Simulation summary

1. alpha-quartz germania (P3<sub>1</sub>21, #152), Ge vacancy, charge -3, spin 1/2, about C1 symmetry, nucleus: Ge with 4 O at 1.73 to 1.77 Å, 1.77 Å from the atom with the most spin: PBEsol on HSE06 geometries (remark: this charge is never the stable one; another electronic state than HSE06's; the isotropic part lacks core polarization) a<sub>iso</sub>(⁷³Ge) 26.6 MHz, ⁷³Ge axial hyperfine parameter b (defined by A∥ = a + 2b) 0.39 MHz
2. zinc-blende Si<sub>0.5</sub>Ge<sub>0.5</sub>, H interstitial, an ordered alloy, charge 0, spin 1/2, about C3v symmetry, nucleus: Ge with 4 Si at 2.38 to 2.41 Å and 1 H at 2.69 Å, 3.86 Å from the atom with the most spin, mean of 3 alike: PBEsol on HSE06 geometries (remark: this charge is never the stable one; probably depends on the cell's size; sensitive to the k-mesh; the isotropic part lacks core polarization) a<sub>iso</sub>(⁷³Ge) -2.45 MHz, ⁷³Ge axial hyperfine parameter b (defined by A∥ = a + 2b) -0.81 MHz
3. diamond-cubic germanium, substitutional N atom, at the measured lattice, charge 0, spin 1/2, about C3v symmetry, nucleus: Ge with 1 N at 2.10 Å and 3 Ge at 2.50 Å, 3.44 Å from the atom with the most spin: PBEsol on HSE06 geometries (remark: probably depends on the cell's size; sensitive to the k-mesh; rough, as it's sensitive to the k-mesh; the isotropic part lacks core polarization) a<sub>iso</sub>(⁷³Ge) 0.74 MHz, ⁷³Ge axial hyperfine parameter b (defined by A∥ = a + 2b) -1.70 MHz
4. diamond cubic Si (Fd-3m), Ge on Si's site next to N on Si's site, charge 0, spin 1/2, about C3v symmetry, nucleus: Ge with 3 Si at 2.37 Å, part of the defect and with the most spin: DD-PBE0 on HSE06 geometries (remark: sensitive to the k-mesh; the isotropic part lacks core polarization) a<sub>iso</sub>(⁷³Ge) -82.4 MHz, ⁷³Ge axial hyperfine parameter b (defined by A∥ = a + 2b) -22.6 MHz
5. alpha-aluminum oxide (R-3c, #167), Ge-on-Al substitution next to the H interstitial, charge -1, spin 1/2, about C3 symmetry, nucleus: Ge with 1 H at 1.48 Å and 3 O at 1.95 Å, part of the defect and with the most spin: DD-PBE0 on HSE06 geometries (remark: the isotropic part lacks core polarization) a<sub>iso</sub>(⁷³Ge) -1211 MHz, ⁷³Ge axial hyperfine parameter b (defined by A∥ = a + 2b) -16.9 MHz
6. beta-Ga2O3 (C2/m), Ge on Ga's site next to a vacancy of Ga, charge -1, spin 1/2, on the Ga site with 4 O at a mean 1.84 Å and the Ga site with 4 O at a mean 1.84 Å, about Cs symmetry, nucleus: Ge with 6 O at 1.84 to 1.95 Å, part of the defect, 3.82 Å from the atom with the most spin: PBEsol on HSE06 geometries (remark: this charge is never the stable one; the isotropic part lacks core polarization) a<sub>iso</sub>(⁷³Ge) 1.72 MHz, ⁷³Ge axial hyperfine parameter b (defined by A∥ = a + 2b) -0.05 MHz
7. alpha-quartz silica (P3<sub>2</sub>21, #154), B-on-Si substitution next to a Ge-on-Si substitution, charge 0, spin 1/2, about C1 symmetry, nucleus: Ge with 4 O at 1.72 to 1.77 Å, part of the defect, 1.77 Å from the atom with the most spin: DD-PBE0 on HSE06 geometries (remark: the isotropic part lacks core polarization) a<sub>iso</sub>(⁷³Ge) 25.2 MHz, ⁷³Ge axial hyperfine parameter b (defined by A∥ = a + 2b) 0.59 MHz
8. hexagonal gallium nitride, Ge-on-Ga substitution next to the Ga vacancy, charge +1, spin 3/2, about C1 symmetry, nucleus: Ge with 4 N at 1.81 to 1.90 Å, part of the defect, 5.13 Å from the atom with the most spin: PBEsol on HSE06 geometries (remark: the ground state is unsure; the isotropic part lacks core polarization) a<sub>iso</sub>(⁷³Ge) 1.69 MHz, ⁷³Ge axial hyperfine parameter b (defined by A∥ = a + 2b) -0.03 MHz